First-principles data

- SnF3 (Pm-3m), no spin: r2SCAN meta-GGA formation energy from the elements -2.43 eV atom⁻¹
- YSc (P-6m2, No. 187): DFT (PBE) formation energy from the elements 0.05 eV atom⁻¹
- Li2Ag2SiSe4 (Pban, No. 50): r2SCAN meta-GGA calculated band-gap energy 1.96 eV
- TiNb (Fd-3m, No. 227), no spin: DFT (PBE) bulk modulus K 137 GPa
- Ar2LaMoF6 (Fm-3m): r2SCAN+U volume per atom 17.4 Å3/atom
- mercuric molybdate (C2/c, No. 15): an optimally tuned hybrid (PBE-based) SR exact-exchange weight from optimal tuning 20.6 %, Wannier function spread (tuning orbital) 1.03 Å²
- Sr2NiSbO6 (I4/m, No. 87): r2SCAN+U formation energy from the elements -2.21 eV atom⁻¹
- NaGd(SO4)2·H2O (P3221, No. 154): r2SCAN+rVV10 (remark: the magnetic order is undecided) maximum magnetic moment on an individual atom 6.90 μ_B, spontaneous magnetization 0.48 T
- Tl2NiMnCl6 (P4/mmm, No. 123): r2SCAN+U+rVV10 fit to orders, mean field mean-field T_N from exchange constants fitted to magnetic orderings 369 K
- N4Te3 (Fm-3m, No. 225): r2SCAN+rVV10 formation energy from the elements 1.04 eV atom⁻¹
- CaMnFe2O6 (Amm2): r2SCAN+U (remark: the magnetic order is undecided) maximum magnetic moment on an individual atom 3.98 μ_B, spontaneous magnetization 0.00 T, energy change from FM to the most stable non-FM ordering -20.4 meV per magnetic atom
- BeBP2 (I-42d): r2SCAN meta-GGA formation energy from the elements -0.18 eV atom⁻¹
- MnHfO4 (P2/c, No. 13): r2SCAN+rVV10 volume per atom 10.1 Å3/atom
- ordered ZnTe0.5S0.5 (I-42d, No. 122): HSEsol formation energy from the elements -0.74 eV atom⁻¹
- CeYNp2O6 (Pm, No. 6): r2SCAN meta-GGA calculated direct gap E_g^dir 0.68 eV
- Fe4F13 (Cm, No. 8): PBE+U formation energy from the elements -2.44 eV atom⁻¹